First-principles data

compound, symmetry, functional, net magnetization [μ_B/atom]
monoclinic ordered Cs0.5Na0.5FeO2, P2_1, r²SCAN, 0.00
rhombohedral cobalt(II) selenide, R3m, r²SCAN, 0.12